Calculated properties

- gaseous PH(NHMe)2, name: bis(methylamino)phosphine: G0W0@ωB97X-D3(BJ)//ωB97X-D3(BJ) (remark: not checked against measurements) binding energy of occupied level 13 (counted from the highest, with levels of like energy grouped) 21.9 eV, binding energy of occupied level 14 (counted from the highest, with levels of like energy grouped) 22.5 eV, binding energy of occupied level 15 (counted from the highest, with levels of like energy grouped) 27.3 eV, binding energy of occupied level 16 (counted from the highest, with levels of like energy grouped) 28.0 eV
- gaseous ZrCl2(OEt), name: dichloro(ethoxo)zirconium: G0W0@ωB97X-D3(BJ)//ωB97X-D3(BJ) (remark: not checked against measurements) binding energy of occupied level 13 (counted from the highest, with levels of like energy grouped) 24.1 eV, binding energy of occupied level 14 (counted from the highest, with levels of like energy grouped) 24.5 eV, binding energy of occupied level 15 (counted from the highest, with levels of like energy grouped) 30.7 eV, binding energy of occupied level 16 (counted from the highest, with levels of like energy grouped) 37.2 eV, binding energy of occupied level 17 (counted from the highest, with levels of like energy grouped) 38.0 eV
- gaseous SiH(OH)2, name: hydridodihydroxosilicon: G0W0@ωB97X-D3(BJ)//ωB97X-D3(BJ) (remark: not checked against measurements) binding energy of occupied level 13 (counted from the highest, with levels of like energy grouped) 31.6 eV, binding energy of occupied level 14 (counted from the highest, with levels of like energy grouped) 32.1 eV
- gaseous Mo(MeCp)(CO)2, name: dicarbonyl(methylcyclopentadienyl)molybdenum: G0W0@ωB97X-D3(BJ)//ωB97X-D3(BJ) (remark: not checked against measurements) binding energy of occupied level 13 (counted from the highest, with levels of like energy grouped) 14.6 eV, binding energy of occupied level 14 (counted from the highest, with levels of like energy grouped) 14.7 eV, binding energy of occupied level 15 (counted from the highest, with levels of like energy grouped) 14.9 eV, binding energy of occupied level 16 (counted from the highest, with levels of like energy grouped) 15.0 eV, binding energy of occupied level 17 (counted from the highest, with levels of like energy grouped) 17.1 eV, binding energy of occupied level 18 (counted from the highest, with levels of like energy grouped) 17.6 eV
- gaseous SiF3(dmp), name: (3-dimethylaminopropyl)trifluorosilane: G0W0@ωB97X-D3(BJ)//ωB97X-D3(BJ) binding energy of occupied level 13 (counted from the highest, with levels of like energy grouped) 15.4 eV, binding energy of occupied level 14 (counted from the highest, with levels of like energy grouped) 15.8 eV, binding energy of occupied level 15 (counted from the highest, with levels of like energy grouped) 16.0 eV, binding energy of occupied level 16 (counted from the highest, with levels of like energy grouped) 16.2 eV, binding energy of occupied level 17 (counted from the highest, with levels of like energy grouped) 16.6 eV, binding energy of occupied level 18 (counted from the highest, with levels of like energy grouped) 16.9 eV
- gaseous Mo(PhEt)(CO)2, name: dicarbonyl(ethylbenzene)molybdenum: G0W0@ωB97X-D3(BJ)//ωB97X-D3(BJ) (remark: not checked against measurements) binding energy of occupied level 13 (counted from the highest, with levels of like energy grouped) 15.3 eV, binding energy of occupied level 14 (counted from the highest, with levels of like energy grouped) 16.1 eV, binding energy of occupied level 15 (counted from the highest, with levels of like energy grouped) 17.6 eV, binding energy of occupied level 16 (counted from the highest, with levels of like energy grouped) 17.6 eV, binding energy of occupied level 17 (counted from the highest, with levels of like energy grouped) 19.4 eV, binding energy of occupied level 18 (counted from the highest, with levels of like energy grouped) 20.2 eV
- gaseous NiCpF, name: (cyclopentadienyl)fluoronickel: G0W0@ωB97X-D3(BJ)//ωB97X-D3(BJ) (remark: not checked against measurements) binding energy of occupied level 13 (counted from the highest, with levels of like energy grouped) 14.0 eV, binding energy of occupied level 14 (counted from the highest, with levels of like energy grouped) 14.6 eV, binding energy of occupied level 15 (counted from the highest, with levels of like energy grouped) 14.6 eV, binding energy of occupied level 16 (counted from the highest, with levels of like energy grouped) 14.7 eV, binding energy of occupied level 17 (counted from the highest, with levels of like energy grouped) 14.9 eV, binding energy of occupied level 18 (counted from the highest, with levels of like energy grouped) 18.4 eV
- gaseous Al(acac)2, name: bis(acetylacetonato)aluminium: G0W0@ωB97X-D3(BJ)//ωB97X-D3(BJ) (remark: not checked against measurements) binding energy of occupied level 13 (counted from the highest, with levels of like energy grouped) 12.8 eV, binding energy of occupied level 14 (counted from the highest, with levels of like energy grouped) 13.1 eV, binding energy of occupied level 15 (counted from the highest, with levels of like energy grouped) 13.3 eV, binding energy of occupied level 16 (counted from the highest, with levels of like energy grouped) 13.4 eV, binding energy of occupied level 17 (counted from the highest, with levels of like energy grouped) 13.5 eV, binding energy of occupied level 18 (counted from the highest, with levels of like energy grouped) 13.5 eV
- gaseous Y(iPr)Cl2, name: dichloro(isopropyl)yttrium: G0W0@ωB97X-D3(BJ)//ωB97X-D3(BJ) (remark: not checked against measurements) binding energy of occupied level 13 (counted from the highest, with levels of like energy grouped) 23.1 eV, binding energy of occupied level 14 (counted from the highest, with levels of like energy grouped) 23.5 eV, binding energy of occupied level 15 (counted from the highest, with levels of like energy grouped) 25.1 eV, binding energy of occupied level 16 (counted from the highest, with levels of like energy grouped) 33.0 eV
- gaseous W(C2H4)(CO)5, name: pentacarbonyl(ethylene)tungsten: G0W0@ωB97X-D3(BJ)//ωB97X-D3(BJ) (remark: not checked against measurements) binding energy of occupied level 13 (counted from the highest, with levels of like energy grouped) 16.6 eV, binding energy of occupied level 14 (counted from the highest, with levels of like energy grouped) 18.7 eV, binding energy of occupied level 15 (counted from the highest, with levels of like energy grouped) 19.2 eV, binding energy of occupied level 16 (counted from the highest, with levels of like energy grouped) 20.0 eV, binding energy of occupied level 17 (counted from the highest, with levels of like energy grouped) 24.7 eV, binding energy of occupied level 18 (counted from the highest, with levels of like energy grouped) 34.5 eV
- gaseous Ge(SH)3, name: tris(sulfanyl)germanium: G0W0@ωB97X-D3(BJ)//ωB97X-D3(BJ) (remark: not checked against measurements) binding energy of occupied level 13 (counted from the highest, with levels of like energy grouped) 22.5 eV, binding energy of occupied level 14 (counted from the highest, with levels of like energy grouped) 23.4 eV
- gaseous Mo(CO)2(PMe3), name: dicarbonyl(trimethylphosphine)molybdenum: G0W0@ωB97X-D3(BJ)//ωB97X-D3(BJ) (remark: not checked against measurements) binding energy of occupied level 13 (counted from the highest, with levels of like energy grouped) 16.9 eV, binding energy of occupied level 14 (counted from the highest, with levels of like energy grouped) 18.0 eV, binding energy of occupied level 15 (counted from the highest, with levels of like energy grouped) 22.5 eV, binding energy of occupied level 16 (counted from the highest, with levels of like energy grouped) 24.4 eV, binding energy of occupied level 17 (counted from the highest, with levels of like energy grouped) 32.1 eV
- gaseous Ru(allyl)2, name: bis(allyl)ruthenium: G0W0@ωB97X-D3(BJ)//ωB97X-D3(BJ) (remark: not checked against measurements; a ground state's spin is unsure) binding energy of occupied level 13 (counted from the highest, with levels of like energy grouped) 18.4 eV, binding energy of occupied level 14 (counted from the highest, with levels of like energy grouped) 21.4 eV, binding energy of occupied level 15 (counted from the highest, with levels of like energy grouped) 24.8 eV
- gaseous MoCpMe, name: (cyclopentadienyl)(methyl)molybdenum: G0W0@ωB97X-D3(BJ)//ωB97X-D3(BJ) (remark: not checked against measurements) binding energy of occupied level 13 (counted from the highest, with levels of like energy grouped) 17.7 eV, binding energy of occupied level 14 (counted from the highest, with levels of like energy grouped) 18.2 eV, binding energy of occupied level 15 (counted from the highest, with levels of like energy grouped) 20.8 eV, binding energy of occupied level 16 (counted from the highest, with levels of like energy grouped) 22.7 eV, binding energy of occupied level 17 (counted from the highest, with levels of like energy grouped) 27.0 eV
- gaseous In(EtCp)Me, name: (ethylcyclopentadienyl)(methyl)indium: G0W0@ωB97X-D3(BJ)//ωB97X-D3(BJ) (remark: not checked against measurements) binding energy of occupied level 13 (counted from the highest, with levels of like energy grouped) 15.3 eV, binding energy of occupied level 14 (counted from the highest, with levels of like energy grouped) 16.4 eV, binding energy of occupied level 15 (counted from the highest, with levels of like energy grouped) 17.3 eV, binding energy of occupied level 16 (counted from the highest, with levels of like energy grouped) 17.6 eV, binding energy of occupied level 17 (counted from the highest, with levels of like energy grouped) 20.1 eV, binding energy of occupied level 18 (counted from the highest, with levels of like energy grouped) 21.4 eV
- gaseous Cu(nacnac)(PH3), name: (N,N'-dimethyl-2,4-pentanediiminato)(phosphine)copper: G0W0@ωB97X-D3(BJ)//ωB97X-D3(BJ) (remark: not checked against measurements) binding energy of occupied level 13 (counted from the highest, with levels of like energy grouped) 12.4 eV, binding energy of occupied level 14 (counted from the highest, with levels of like energy grouped) 13.5 eV, binding energy of occupied level 15 (counted from the highest, with levels of like energy grouped) 13.7 eV, binding energy of occupied level 16 (counted from the highest, with levels of like energy grouped) 14.0 eV, binding energy of occupied level 17 (counted from the highest, with levels of like energy grouped) 14.2 eV, binding energy of occupied level 18 (counted from the highest, with levels of like energy grouped) 14.3 eV